Simulation summary

crystal	method	remark	result
one adsorbed Co atom on an Ni(111) substrate	transition-state theory on RPBE	the same calculation in r2SCAN+rVV10 missed its lab check on barriers	k$_{hop}$ per path along the easiest direction (T = 25 °C) 5.3e+10 s⁻¹; k$_{hop}$ per path along the easiest direction (T = 100 °C) 1.1e+11 s⁻¹
single Pt atom adsorbed on Ru(0001) with a monolayer of H in the fcc hollow sites	transition-state theory on RPBE	the same calculation in r2SCAN+rVV10 missed its lab check on barriers; the adatom is metastable, as it's lower once it enters or rearranges the surface; the prefactor is assumed, and may be tenfold off; only a scale, as the barrier is under 3 kT	k$_{hop}$ per path along the easiest direction (T = 25 °C) 4.4e+12 s⁻¹; k$_{hop}$ per path along the easiest direction (T = 100 °C) 5.9e+12 s⁻¹; k$_{hop}$ per path along the easiest direction (T = 250 °C) 8.9e+12 s⁻¹; k$_{hop}$ per path along the easiest direction (T = 400 °C) 1.2e+13 s⁻¹